First-principles data

r2SCAN run on Na2MoO4 in Fd-3m, no. 227 finished: mass density = 3.67 g cm⁻³, signed distance to the hull of all other phases (positive above) = -103 meV/atom, E_coh = 4.97 eV atom⁻¹; vs measured: density 3.5 g/cm³